DFT results

bare amorphous InGaZnO4, surface Zn atom (bonded to 3 O, and to N of the adsorbate; 1.6 Å below the adsorbate-free surface's top heavy atom) beside reacted Ti(NMe2)4 (split into C6H18N3Ti (on O and Zn) and C2H6N (on Ga)), coverage 0.86 per nm² | r2SCAN ΔSCF on r2SCAN+rVV10 geometries (remark: its lab check passed, but had no case like this; one small patch, and a learned potential made the glass; its calibration, in a metal, may not carry over; other products may be lower) | zinc 2p3/2 ionisation energy referred to the adsorbate-free surface's vacuum level after calibration against a single measured line 1027.09 eV